DFT results

According to rev-vdW-DF2, OH adsorbed on Si-terminated TaSi2(10-12) precovered with 11.8 O per nm² (1.53 nm² cell) (remark: this method missed its lab check on clean surfaces; the surface itself rearranges; the layer rearranges into a lower form than its reference; the layer has a lower arrangement that the search missed) has an E$_f$ (vs. H$_2$O(g), H$_2$(g)) of -2.23 eV and a shift in adsorption energy vs. the clean surface (positive if weaker) of -1.12 eV.